DFT results

Formula	Space group	System	Functional	Result
BaSiSe3	C2/m	(11-1) surface	r2SCAN+rVV10	surface energy σ 0.32 J/m²
B2 CoTi	Pm-3m, No. 221	spin polarisation off	r²SCAN	volume 12.8 Å³ per atom